Calculated properties

We ran DFT (r2SCAN) on C in an interstitial position (C(i)) in titanium nitride (space group Fm-3m) (another low site, C takes a site of N and pushes that atom out, C next to 1 N, host N displaced off the lattice sites, 0.44 Å from the nearest ideal N site) and found that its vibrational energy ħω of C in the fixed host (lowest of three modes) is 64 meV, its vibrational energy ħω of C in the fixed host (middle of three modes) is 73 meV and its vibrational energy ħω of C in the fixed host (highest of three modes) is 138 meV.